compound	space group	case	method	remark	work function [eV]
Au3Cu7	C2/m	(100) surface, 6.6 Å film	HSE	doubtful	4.55